Relaxed structures from a DFT study of O2 adsorbed on hydroxylated tetragonal SrTiO3(001), SrO-ended, with 3.3 OH that bridge two Sr and 3.3 lattice OH per nm²

They can include metastable forms and reference structures, such as a clean host or a free molecule. Learned potentials proposed many of the starting structures, and made any amorphous part.

A slab (H16O66Sr24Ti16, net moment 2 μB), relaxed in r2SCAN+rVV10 with the first 52 atoms held:
122
Lattice="11.0046 0 0 0 11.0046 0 0 0 30" pbc="T T F"
H 7.202 3.811 5.001
H 1.052 4.454 5.002
H 1.699 9.312 5
H 6.559 9.95 5.001
O 7.132 3.881 5.954
O 1.125 4.382 5.954
O 1.627 9.383 5.953
O 6.628 9.88 5.954
H 8.071 2.937 6.75
H 2.567 8.441 6.75
H 5.689 10.823 6.749
H 0.185 5.322 6.752
O 5.189 0.32 7.47
O 8.568 2.433 7.471
O 10.689 5.822 7.472
O 3.065 7.939 7.47
Sr 2.659 0.046 7.571
O 10.838 0.168 7.592
O 2.918 2.586 7.591
Sr 0.096 2.71 7.569
Sr 5.461 2.849 7.569
Sr 2.797 5.41 7.571
Sr 8.16 5.549 7.572
O 5.336 5.67 7.591
O 8.421 8.091 7.593
Sr 5.598 8.211 7.57
Sr 10.963 8.352 7.569
Sr 8.299 10.91 7.571
O 6.912 4.096 9.231
O 1.341 4.164 9.23
O 1.41 9.598 9.231
O 6.843 9.667 9.232
Ti 10.989 0.018 9.427
O 6.875 1.38 9.446
Ti 2.769 2.735 9.428
O 9.629 4.127 9.438
Ti 5.487 5.519 9.428
O 1.373 6.882 9.445
Ti 8.273 8.237 9.431
O 4.128 9.629 9.438
Ti 5.491 0.014 9.511
O 1.373 1.379 9.488
Ti 8.268 2.739 9.513
O 4.128 4.127 9.488
Ti 10.993 5.516 9.513
O 6.875 6.882 9.488
Ti 2.765 8.243 9.513
O 9.63 9.63 9.49
O 4.135 1.363 9.721
O 9.615 1.387 9.721
O 4.112 6.889 9.72
O 9.636 6.866 9.723
Sr 2.699 0.038 11.432
Sr 0.051 2.715 11.431
Sr 5.466 2.804 11.43
O 2.593 2.911 11.429
O 8.105 2.908 11.432
O 5.659 5.348 11.431
O 0.149 5.351 11.432
Sr 2.788 5.452 11.432
Sr 8.201 5.54 11.434
Sr 5.553 8.217 11.431
Sr 10.968 8.307 11.433
O 2.601 8.409 11.432
O 8.097 8.412 11.432
O 0.157 10.85 11.432
O 5.652 10.852 11.431
Sr 8.289 10.954 11.433
O 4.138 1.367 13.139
O 9.618 1.389 13.143
O 4.116 6.892 13.143
O 9.641 6.868 13.147
Ti 5.488 0.014 13.348
Ti 8.266 2.739 13.35
Ti 10.992 5.514 13.35
Ti 2.764 8.241 13.35
Ti 10.988 0.017 13.435
O 1.376 1.377 13.372
O 6.879 1.378 13.42
Ti 2.769 2.735 13.433
O 4.127 4.128 13.371
O 9.63 4.129 13.428
Ti 5.486 5.52 13.435
O 1.376 6.879 13.422
O 6.878 6.88 13.374
Ti 8.269 8.239 13.436
O 4.127 9.631 13.426
O 9.629 9.631 13.373
O 6.914 4.096 13.631
O 1.342 4.163 13.63
O 1.409 9.596 13.632
O 6.844 9.665 13.632
Sr 2.655 0.042 15.296
O 10.838 0.168 15.272
O 2.915 2.589 15.268
Sr 0.094 2.708 15.293
Sr 5.463 2.851 15.295
Sr 2.793 5.407 15.295
Sr 8.162 5.548 15.294
O 5.335 5.669 15.272
O 8.418 8.091 15.274
Sr 5.595 8.212 15.294
Sr 10.961 8.349 15.294
Sr 8.294 10.911 15.296
O 5.187 0.321 15.388
O 8.567 2.435 15.393
O 10.695 5.818 15.397
O 3.067 7.938 15.393
H 8.072 2.937 16.116
H 0.189 5.315 16.115
H 2.567 8.437 16.115
H 5.682 10.827 16.114
O 7.135 3.884 16.912
O 1.132 4.367 16.918
O 1.623 9.377 16.911
O 6.618 9.886 16.916
H 7.191 3.809 17.866
H 1.046 4.452 17.868
H 1.697 9.32 17.865
H 6.553 9.951 17.87
O 3.465 1.185 18.042
O 4.316 2.037 18.031

A slab (H16O66Sr24Ti16, net moment 2 μB), relaxed in r2SCAN+rVV10 with the first 52 atoms held:
122
Lattice="11.0046 0 0 0 11.0046 0 0 0 30" pbc="T T F"
H 7.202 3.811 5.001
H 1.052 4.454 5.002
H 1.699 9.312 5
H 6.559 9.95 5.001
O 7.132 3.881 5.954
O 1.125 4.382 5.954
O 1.627 9.383 5.953
O 6.628 9.88 5.954
H 8.071 2.937 6.75
H 2.567 8.441 6.75
H 5.689 10.823 6.749
H 0.185 5.322 6.752
O 5.189 0.32 7.47
O 8.568 2.433 7.471
O 10.689 5.822 7.472
O 3.065 7.939 7.47
Sr 2.659 0.046 7.571
O 10.838 0.168 7.592
O 2.918 2.586 7.591
Sr 0.096 2.71 7.569
Sr 5.461 2.849 7.569
Sr 2.797 5.41 7.571
Sr 8.16 5.549 7.572
O 5.336 5.67 7.591
O 8.421 8.091 7.593
Sr 5.598 8.211 7.57
Sr 10.963 8.352 7.569
Sr 8.299 10.91 7.571
O 6.912 4.096 9.231
O 1.341 4.164 9.23
O 1.41 9.598 9.231
O 6.843 9.667 9.232
Ti 10.989 0.018 9.427
O 6.875 1.38 9.446
Ti 2.769 2.735 9.428
O 9.629 4.127 9.438
Ti 5.487 5.519 9.428
O 1.373 6.882 9.445
Ti 8.273 8.237 9.431
O 4.128 9.629 9.438
Ti 5.491 0.014 9.511
O 1.373 1.379 9.488
Ti 8.268 2.739 9.513
O 4.128 4.127 9.488
Ti 10.993 5.516 9.513
O 6.875 6.882 9.488
Ti 2.765 8.243 9.513
O 9.63 9.63 9.49
O 4.135 1.363 9.721
O 9.615 1.387 9.721
O 4.112 6.889 9.72
O 9.636 6.866 9.723
Sr 2.7 0.038 11.433
Sr 0.052 2.715 11.432
Sr 5.466 2.803 11.431
O 2.594 2.91 11.431
O 8.102 2.904 11.432
O 5.658 5.346 11.43
O 0.151 5.351 11.431
Sr 2.788 5.452 11.431
Sr 8.202 5.539 11.432
Sr 5.554 8.218 11.43
Sr 10.97 8.307 11.431
O 2.6 8.408 11.431
O 8.096 8.414 11.431
O 0.157 10.85 11.432
O 5.652 10.855 11.432
Sr 8.29 10.955 11.433
O 4.139 1.368 13.144
O 9.618 1.389 13.145
O 4.115 6.891 13.141
O 9.642 6.871 13.141
Ti 5.49 0.014 13.349
Ti 8.268 2.74 13.35
Ti 10.992 5.516 13.35
Ti 2.766 8.243 13.35
Ti 10.99 0.017 13.436
O 1.377 1.376 13.374
O 6.879 1.376 13.425
Ti 2.767 2.736 13.435
O 4.125 4.129 13.373
O 9.626 4.13 13.421
Ti 5.487 5.519 13.434
O 1.376 6.878 13.427
O 6.879 6.878 13.369
Ti 8.27 8.238 13.434
O 4.125 9.632 13.421
O 9.627 9.632 13.374
O 6.91 4.093 13.631
O 1.34 4.162 13.632
O 1.408 9.595 13.632
O 6.843 9.665 13.632
Sr 2.657 0.04 15.298
O 10.841 0.167 15.273
O 2.915 2.588 15.273
Sr 0.096 2.712 15.299
Sr 5.457 2.845 15.294
Sr 2.8 5.414 15.289
Sr 8.154 5.544 15.295
O 5.34 5.672 15.271
O 8.415 8.086 15.271
Sr 5.602 8.213 15.295
Sr 10.955 8.344 15.291
Sr 8.298 10.913 15.294
O 5.184 0.315 15.393
O 8.571 2.439 15.394
O 10.68 5.815 15.391
O 3.076 7.944 15.39
H 8.069 2.936 16.115
H 0.187 5.327 16.112
H 2.564 8.433 16.111
H 5.687 10.823 16.115
O 7.125 3.874 16.913
O 1.142 4.405 16.91
O 1.612 9.352 16.91
O 6.631 9.884 16.913
H 7.194 3.802 17.866
H 1.056 4.463 17.863
H 1.7 9.294 17.862
H 6.561 9.956 17.866
O 1.968 1.197 18.024
O 0.813 1.552 18.021

A slab (H16O66Sr24Ti16, net moment 2 μB), relaxed in r2SCAN+rVV10 with the first 52 atoms held:
122
Lattice="11.0046 0 0 0 11.0046 0 0 0 30" pbc="T T F"
H 7.202 3.811 5.001
H 1.052 4.454 5.002
H 1.699 9.312 5
H 6.559 9.95 5.001
O 7.132 3.881 5.954
O 1.125 4.382 5.954
O 1.627 9.383 5.953
O 6.628 9.88 5.954
H 8.071 2.937 6.75
H 2.567 8.441 6.75
H 5.689 10.823 6.749
H 0.185 5.322 6.752
O 5.189 0.32 7.47
O 8.568 2.433 7.471
O 10.689 5.822 7.472
O 3.065 7.939 7.47
Sr 2.659 0.046 7.571
O 10.838 0.168 7.592
O 2.918 2.586 7.591
Sr 0.096 2.71 7.569
Sr 5.461 2.849 7.569
Sr 2.797 5.41 7.571
Sr 8.16 5.549 7.572
O 5.336 5.67 7.591
O 8.421 8.091 7.593
Sr 5.598 8.211 7.57
Sr 10.963 8.352 7.569
Sr 8.299 10.91 7.571
O 6.912 4.096 9.231
O 1.341 4.164 9.23
O 1.41 9.598 9.231
O 6.843 9.667 9.232
Ti 10.989 0.018 9.427
O 6.875 1.38 9.446
Ti 2.769 2.735 9.428
O 9.629 4.127 9.438
Ti 5.487 5.519 9.428
O 1.373 6.882 9.445
Ti 8.273 8.237 9.431
O 4.128 9.629 9.438
Ti 5.491 0.014 9.511
O 1.373 1.379 9.488
Ti 8.268 2.739 9.513
O 4.128 4.127 9.488
Ti 10.993 5.516 9.513
O 6.875 6.882 9.488
Ti 2.765 8.243 9.513
O 9.63 9.63 9.49
O 4.135 1.363 9.721
O 9.615 1.387 9.721
O 4.112 6.889 9.72
O 9.636 6.866 9.723
Sr 2.693 0.035 11.425
Sr 0.048 2.702 11.441
Sr 5.459 2.811 11.431
O 2.592 2.913 11.435
O 8.094 2.881 11.434
O 0.19 5.384 11.441
O 5.646 5.356 11.44
Sr 2.797 5.463 11.441
Sr 8.187 5.539 11.443
Sr 5.555 8.217 11.429
Sr 10.968 8.307 11.419
O 2.579 8.359 11.427
O 8.098 8.401 11.435
O 0.132 10.869 11.432
O 5.686 10.877 11.417
Sr 8.302 10.957 11.436
O 4.157 1.391 13.162
O 9.648 1.4 13.216
O 4.149 6.943 13.164
O 9.701 6.912 13.153
O 9.599 4.149 13.33
O 4.111 9.689 13.3
Ti 5.488 11 13.32
O 1.394 1.354 13.372
O 6.908 1.358 13.417
Ti 8.236 2.72 13.353
Ti 2.755 2.755 13.438
O 4.102 4.156 13.376
Ti 10.955 5.458 13.361
O 6.907 6.845 13.383
Ti 2.748 8.236 13.354
Ti 8.264 8.218 13.435
O 9.59 9.66 13.374
Ti 10.994 10.98 13.435
Ti 5.445 5.531 13.465
O 1.363 9.577 13.522
O 1.316 4.138 13.646
O 1.45 6.862 13.6
O 6.829 9.643 13.628
O 6.886 4.072 13.655
Sr 2.724 0.026 15.147
O 10.95 0.041 15.326
Sr 0.086 2.628 15.305
O 2.913 2.596 15.275
Sr 5.424 2.825 15.292
Sr 8.095 5.511 15.334
O 5.293 5.704 15.298
O 8.41 8.071 15.276
Sr 5.622 8.241 15.316
Sr 10.94 8.196 15.265
Sr 8.324 10.898 15.281
O 5.206 0.292 15.376
O 8.573 2.454 15.399
O 10.584 5.67 15.359
O 3.14 8.465 15.376
Sr 2.667 5.401 15.453
H 8.048 2.919 16.123
H 0.09 5.21 16.095
H 2.577 8.057 16.113
H 5.711 10.826 16.11
O 7.06 3.828 16.927
O 0.979 4.188 16.943
O 1.556 7.276 16.92
O 6.674 9.913 16.927
H 0.885 4.498 17.845
H 7.138 3.755 17.879
H 1.622 7.26 17.875
H 6.625 9.987 17.881
O 3.184 10.354 17.964
O 3.869 9.414 18.284

A slab (H16O66Sr24Ti16, net moment 2 μB), relaxed in r2SCAN+rVV10 with the first 52 atoms held:
122
Lattice="11.0046 0 0 0 11.0046 0 0 0 30" pbc="T T F"
H 7.202 3.811 5.001
H 1.052 4.454 5.002
H 1.699 9.312 5
H 6.559 9.95 5.001
O 7.132 3.881 5.954
O 1.125 4.382 5.954
O 1.627 9.383 5.953
O 6.628 9.88 5.954
H 8.071 2.937 6.75
H 2.567 8.441 6.75
H 5.689 10.823 6.749
H 0.185 5.322 6.752
O 5.189 0.32 7.47
O 8.568 2.433 7.471
O 10.689 5.822 7.472
O 3.065 7.939 7.47
Sr 2.659 0.046 7.571
O 10.838 0.168 7.592
O 2.918 2.586 7.591
Sr 0.096 2.71 7.569
Sr 5.461 2.849 7.569
Sr 2.797 5.41 7.571
Sr 8.16 5.549 7.572
O 5.336 5.67 7.591
O 8.421 8.091 7.593
Sr 5.598 8.211 7.57
Sr 10.963 8.352 7.569
Sr 8.299 10.91 7.571
O 6.912 4.096 9.231
O 1.341 4.164 9.23
O 1.41 9.598 9.231
O 6.843 9.667 9.232
Ti 10.989 0.018 9.427
O 6.875 1.38 9.446
Ti 2.769 2.735 9.428
O 9.629 4.127 9.438
Ti 5.487 5.519 9.428
O 1.373 6.882 9.445
Ti 8.273 8.237 9.431
O 4.128 9.629 9.438
Ti 5.491 0.014 9.511
O 1.373 1.379 9.488
Ti 8.268 2.739 9.513
O 4.128 4.127 9.488
Ti 10.993 5.516 9.513
O 6.875 6.882 9.488
Ti 2.765 8.243 9.513
O 9.63 9.63 9.49
O 4.135 1.363 9.721
O 9.615 1.387 9.721
O 4.112 6.889 9.72
O 9.636 6.866 9.723
Sr 2.7 0.039 11.432
Sr 0.052 2.715 11.432
Sr 5.465 2.804 11.431
O 2.594 2.91 11.431
O 8.104 2.907 11.431
O 0.15 5.35 11.431
O 5.658 5.348 11.431
Sr 2.788 5.452 11.432
Sr 8.201 5.54 11.433
Sr 5.554 8.217 11.431
Sr 10.969 8.307 11.432
O 2.602 8.409 11.432
O 8.095 8.412 11.432
O 0.157 10.85 11.431
O 5.651 10.852 11.432
Sr 8.289 10.954 11.432
O 4.139 1.367 13.143
O 9.618 1.39 13.143
O 4.116 6.892 13.144
O 9.641 6.868 13.143
Ti 5.49 0.014 13.349
Ti 8.265 2.74 13.348
Ti 10.991 5.516 13.35
Ti 10.988 0.017 13.434
O 1.377 1.376 13.372
O 6.878 1.376 13.42
Ti 2.767 2.736 13.435
O 4.125 4.13 13.372
O 9.627 4.13 13.426
Ti 5.485 5.52 13.435
O 1.377 6.878 13.42
O 6.878 6.878 13.374
Ti 2.764 8.242 13.35
Ti 8.269 8.239 13.436
O 4.125 9.631 13.429
O 9.628 9.631 13.372
O 6.91 4.094 13.629
O 1.339 4.161 13.632
O 1.409 9.595 13.631
O 6.843 9.664 13.632
Sr 2.657 0.045 15.293
O 10.841 0.167 15.27
O 2.918 2.588 15.272
Sr 0.091 2.705 15.295
Sr 5.46 2.848 15.293
Sr 2.791 5.406 15.295
Sr 8.16 5.547 15.291
O 5.335 5.667 15.273
O 8.42 8.089 15.273
Sr 5.594 8.21 15.293
Sr 10.962 8.352 15.296
Sr 8.298 10.91 15.297
O 5.189 0.321 15.394
O 8.564 2.44 15.389
O 10.691 5.822 15.393
O 3.063 7.936 15.394
H 8.069 2.938 16.114
H 0.182 5.318 16.114
H 2.566 8.438 16.115
H 5.685 10.822 16.115
O 7.132 3.877 16.915
O 1.118 4.372 16.913
O 1.627 9.383 16.913
O 6.621 9.876 16.913
H 7.189 3.818 17.87
H 1.049 4.445 17.866
H 1.696 9.316 17.866
H 6.555 9.947 17.866
O 9.105 0.851 18.043
O 8.266 1.416 18.701

A slab (H16O66Sr24Ti16, net moment 2 μB), relaxed in r2SCAN+rVV10 with the first 52 atoms held:
122
Lattice="11.0046 0 0 0 11.0046 0 0 0 30" pbc="T T F"
H 7.202 3.811 5.001
H 1.052 4.454 5.002
H 1.699 9.312 5
H 6.559 9.95 5.001
O 7.132 3.881 5.954
O 1.125 4.382 5.954
O 1.627 9.383 5.953
O 6.628 9.88 5.954
H 8.071 2.937 6.75
H 2.567 8.441 6.75
H 5.689 10.823 6.749
H 0.185 5.322 6.752
O 5.189 0.32 7.47
O 8.568 2.433 7.471
O 10.689 5.822 7.472
O 3.065 7.939 7.47
Sr 2.659 0.046 7.571
O 10.838 0.168 7.592
O 2.918 2.586 7.591
Sr 0.096 2.71 7.569
Sr 5.461 2.849 7.569
Sr 2.797 5.41 7.571
Sr 8.16 5.549 7.572
O 5.336 5.67 7.591
O 8.421 8.091 7.593
Sr 5.598 8.211 7.57
Sr 10.963 8.352 7.569
Sr 8.299 10.91 7.571
O 6.912 4.096 9.231
O 1.341 4.164 9.23
O 1.41 9.598 9.231
O 6.843 9.667 9.232
Ti 10.989 0.018 9.427
O 6.875 1.38 9.446
Ti 2.769 2.735 9.428
O 9.629 4.127 9.438
Ti 5.487 5.519 9.428
O 1.373 6.882 9.445
Ti 8.273 8.237 9.431
O 4.128 9.629 9.438
Ti 5.491 0.014 9.511
O 1.373 1.379 9.488
Ti 8.268 2.739 9.513
O 4.128 4.127 9.488
Ti 10.993 5.516 9.513
O 6.875 6.882 9.488
Ti 2.765 8.243 9.513
O 9.63 9.63 9.49
O 4.135 1.363 9.721
O 9.615 1.387 9.721
O 4.112 6.889 9.72
O 9.636 6.866 9.723
Sr 2.7 0.038 11.432
Sr 0.051 2.714 11.432
Sr 5.466 2.804 11.431
O 2.593 2.909 11.431
O 8.105 2.906 11.432
O 0.149 5.349 11.431
O 5.659 5.347 11.429
Sr 2.787 5.452 11.431
Sr 8.201 5.54 11.432
Sr 5.554 8.218 11.43
Sr 10.969 8.307 11.432
O 2.601 8.41 11.431
O 8.096 8.413 11.432
O 0.156 10.851 11.432
O 5.652 10.854 11.432
Sr 8.29 10.954 11.433
O 4.138 1.367 13.143
O 9.618 1.39 13.147
O 4.116 6.892 13.139
O 9.64 6.869 13.142
Ti 5.489 0.013 13.349
Ti 8.265 2.74 13.35
Ti 10.991 5.516 13.35
Ti 2.765 8.241 13.35
Ti 10.989 0.017 13.435
O 1.376 1.377 13.374
O 6.878 1.378 13.423
Ti 2.768 2.736 13.435
O 4.125 4.129 13.371
O 9.628 4.129 13.428
Ti 5.485 5.521 13.433
O 1.375 6.879 13.42
O 6.878 6.88 13.372
Ti 8.27 8.238 13.435
O 4.126 9.632 13.426
O 9.629 9.631 13.373
O 6.911 4.095 13.629
O 1.34 4.162 13.632
O 1.409 9.596 13.631
O 6.844 9.666 13.632
Sr 2.657 0.044 15.294
O 10.84 0.165 15.274
O 2.918 2.588 15.272
Sr 0.092 2.707 15.293
Sr 5.459 2.849 15.294
Sr 2.79 5.405 15.296
Sr 8.158 5.548 15.294
O 5.337 5.667 15.268
O 8.42 8.089 15.272
Sr 5.599 8.215 15.295
Sr 10.963 8.351 15.295
Sr 8.297 10.913 15.294
O 5.187 0.319 15.393
O 8.564 2.44 15.397
O 10.691 5.823 15.393
O 3.066 7.936 15.388
H 8.064 2.942 16.115
H 0.182 5.319 16.115
H 2.571 8.434 16.114
H 5.687 10.825 16.115
O 7.12 3.888 16.918
O 1.117 4.372 16.912
O 1.635 9.374 16.915
O 6.631 9.885 16.912
H 7.205 3.803 17.869
H 1.059 4.449 17.865
H 1.699 9.311 17.869
H 6.554 9.943 17.866
O 3.941 6.203 18.048
O 4.795 7.053 18.045
